{"formula": "BiSbS3", "sg": "P2_1/m", "xc": "r2SCAN meta-GGA", "remark": "without LO-TO splitting", "highest Γ-point phonon frequency [cm⁻¹]": 322}